DFT results

At the HSE level, a Fe substitutional on Ni in Ge1 Ni2 Zn3 in Fd3̄m (1 of 8 replaced) (remark: doubtful) shows a cell spin magnetic moment of 2.683 μ_B. At the r²SCAN level, a neutral Cu vacancy (next to 4 Cu, 4 Mo and 4 Pt) in Mo3Pt2Cu3 in P-4m2 (32-atom cell) shows an avg. 1NN radial relaxation around the defect (+ outward, − inward) of -0.015 Å and a largest displacement magnitude among host-lattice atoms of 0.056 Å.